DFT results

When a (0 0 1)-oriented surface of MnP-type RhSb (6.3 Å film) is calculated with PBEsol, the density of states within about 0.2 eV of the Fermi level is 0.433 states/eV per atom.

When a (1 1 0)-oriented surface of Ga2NiCa in Cmcm, No. 63 (3.7 Å film) is calculated with r2SCAN (remark: doubtful), the density of states within about 0.2 eV of the Fermi level is 0.543 states/eV per atom.

When AlTi2C in R3m, No. 160 is calculated with r²SCAN+D3(BJ)-ATM, the density of states within about 0.2 eV of the Fermi level is 0.338 states/eV per atom and the mean Fermi velocity is 4.332 10⁵ m/s.

We ran HSE06 on a (1 0 0)-oriented surface of PtSbAs in P21/c, No. 14 (12.5 Å film) and found that its density of states within about 0.2 eV of the Fermi level is 0.173 states/eV per atom.

When a (10-11)-oriented surface of Au (12.1 Å film) is calculated with LDA, the density of states within about 0.2 eV of the Fermi level is 0.303 states/eV per atom.

We ran mBEEF on a (1 0 0)-oriented surface of AlScGe in Cmcm, No. 63 (3.9 Å film) and found that its density of states within about 0.2 eV of the Fermi level is 0.541 states/eV per atom.

We ran r2SCAN on a (1 0 1)-oriented surface of BiIn in P4/nmm, No. 129 (6.9 Å film) (remark: doubtful) and found that its density of states within about 0.2 eV of the Fermi level is 0.163 states/eV per atom.

When a (10-11)-oriented surface of μ-Ni7Nb6 (12.4 Å film) is calculated with PBEsol, the density of states within about 0.2 eV of the Fermi level is 1.124 states/eV per atom.

We ran r2SCAN on CeSi2 in I41/amd, No. 141 and found that its density of states within about 0.2 eV of the Fermi level is 1.488 states/eV per atom.

We ran GAM on MoVNb2 in Fm-3m, No. 225 and found that its density of states within about 0.2 eV of the Fermi level is 1.322 states/eV per atom and its mean Fermi velocity is 4.712 10⁵ m/s.

We ran r²SCAN+D3(BJ) on a sheet of Nb2IrS6 in C2/m (1 layer) and found that its density of states within about 0.2 eV of the Fermi level is 0.150 states/eV per atom.

When a (11-20)-oriented surface of Au3Pt in P-6m2, No. 187 (4.2 Å film) is calculated with r2SCAN (remark: doubtful), the density of states within about 0.2 eV of the Fermi level is 0.591 states/eV per atom.

We ran r2SCAN on a (1 0 0)-oriented surface of PdLaGeP in P4/nmm, No. 129 (12.5 Å film) and found that its density of states within about 0.2 eV of the Fermi level is 0.470 states/eV per atom.

When a (1 0 0)-oriented surface of Al6Au2Pd in Immm, No. 71 (8.5 Å film) is calculated with HSE06, the density of states within about 0.2 eV of the Fermi level is 0.368 states/eV per atom.

We ran r²SCAN+SOC on a (1 1 0)-oriented surface of RhCr in P4/mmm, No. 123 (11.1 Å film) and found that its density of states within about 0.2 eV of the Fermi level is 1.035 states/eV per atom, its largest spin moment on one atom is 3.731 μB and its largest orbital moment on one atom, in size is 0.062 μB.

When a (0 0 1)-oriented surface of In4Rh in P4/mmm, No. 123 (6.0 Å film) is calculated with WC, the density of states within about 0.2 eV of the Fermi level is 1.011 states/eV per atom.

When the (110) surface of TiNi4Al5 in P4/mmm (8.0 Å film) is calculated with PBEsol, the density of states within about 0.2 eV of the Fermi level is 0.585 states/eV per atom.

We ran HSE06 on a (0 1 0)-oriented surface of V2Ti3C5 in C2/m, No. 12 (6.3 Å film) and found that its density of states within about 0.2 eV of the Fermi level is 0.225 states/eV per atom.

We ran LDA+SOC on SnNbSe4 in C2/m, No. 12 and found that its density of states within about 0.2 eV of the Fermi level is 0.449 states/eV per atom.

We ran r2SCAN on the (110) surface of HfNbIn in I4mm (12.5 Å film) and found that its density of states within about 0.2 eV of the Fermi level is 1.319 states/eV per atom.

When a (11-20)-oriented surface of Mo3V2Nb4 in P-3m1, No. 164 (4.5 Å film) is calculated with PBEsol, the density of states within about 0.2 eV of the Fermi level is 1.514 states/eV per atom.

We ran AM05 on a (0 0 1)-oriented surface of CuAu2 in I4/mmm, No. 139 (5.5 Å film) and found that its density of states within about 0.2 eV of the Fermi level is 0.276 states/eV per atom.

We ran r²SCAN+rVV10 on a (1 1 0)-oriented surface of Heusler CuNi2Sb (8.3 Å film) and found that its density of states within about 0.2 eV of the Fermi level is 0.669 states/eV per atom.

We ran PBEsol on the (110) surface of Ru2PtNiAl4 in P4mm (4.3 Å film) and found that its density of states within about 0.2 eV of the Fermi level is 0.968 states/eV per atom.

We ran mBEEF on the (110) surface of GaSn2Bi in I-42d (9.1 Å film) and found that its density of states within about 0.2 eV of the Fermi level is 0.191 states/eV per atom.

When the (11-20) surface of Ni2CuAl2 in P3m1 (4.0 Å film) is calculated with HSE06 (remark: doubtful), the density of states within about 0.2 eV of the Fermi level is 0.395 states/eV per atom.

We ran HSE06 on ScY4Se4 in I4/m, No. 87 and found that its density of states within about 0.2 eV of the Fermi level is 0.602 states/eV per atom.

When PdGeSe4 in P2/m, No. 10 is calculated with vdW-DF-cx, the density of states within about 0.2 eV of the Fermi level is 0.315 states/eV per atom.

We ran TM on a (10-11)-oriented surface of In3Se2 in R-3m, No. 166 (3.5 Å film) and found that its density of states within about 0.2 eV of the Fermi level is 0.483 states/eV per atom.

When VScB4 in P6/mmm, No. 191 is calculated with PBEsol, the density of states within about 0.2 eV of the Fermi level is 0.197 states/eV per atom, the shear modulus (Hill average) is 247.2 GPa, the Young's modulus (Hill average) is 554.5 GPa, the elastic constant C11 is 624.2 GPa, the elastic constant C12 is 67.40 GPa and the elastic constant C13 is 98.77 GPa.

When a (0001)-oriented surface of Co3Ta in P63/mmc, No. 194 (4.1 Å film) is calculated with HSE03, the density of states within about 0.2 eV of the Fermi level is 0.311 states/eV per atom, the spin polarisation near the Fermi level is -13.08 % and the largest spin moment on one atom is 1.440 μB.

We ran r2SCAN on the (11-20) surface of SrZn2In in R3m (8.8 Å film) (remark: doubtful) and found that its density of states within about 0.2 eV of the Fermi level is 0.545 states/eV per atom.